{"compound": "β-Ga₂O₃", "system": "S incorporated on the O sublattice, S = 1/2 center of charge +3 and roughly C1 symmetry, on the O site coordinated by 3 Ga at 1.91 Å on average", "method": "r2SCAN on HSE06 geometries", "remark": "this charge is never the stable one", "net unpaired spin on all gallium atoms combined [electrons]": 0.01, "net unpaired spin on all oxygen atoms combined [electrons]": 0.44, "net unpaired spin on all sulfur atoms combined [electrons]": 0.55}
{"compound": "wurtzite GaN", "space_group": "P63mc", "system": "Re on Ga's site, charge +1, spin 1/2, about Cs symmetry", "method": "r2SCAN on HSE06 geometries", "net unpaired spin on all gallium atoms combined [electrons]": 0.08, "net unpaired spin on all nitrogen atoms combined [electrons]": 0.20, "net unpaired spin on all rhenium atoms combined [electrons]": 0.71}
{"compound": "zinc-blende GaP", "system": "vacancy–O defect pair (V(Ga)–O(P)), 0 charge state, spin-1, near-C_3v symmetry", "method": "HSE06 hybrid DFT", "net unpaired spin on all gallium atoms combined [electrons]": 0.17, "net unpaired spin on all oxygen atoms combined [electrons]": 0.00, "net unpaired spin on all phosphorus atoms combined [electrons]": 1.83}
{"compound": "MgO", "space_group": "Fm3̄m, cubic", "system": "Li–Ga defect pair (Li(Mg)–Ga(Mg)), defect charge -1, electron spin 1/2, point symmetry close to C_2v", "method": "r2SCAN on HSE06 geometries", "remark": "this charge is never the stable one", "net unpaired spin on all gallium atoms combined [electrons]": 0.39, "net unpaired spin on all lithium atoms combined [electrons]": 0.00, "net unpaired spin on all magnesium atoms combined [electrons]": 0.10, "net unpaired spin on all oxygen atoms combined [electrons]": 0.51}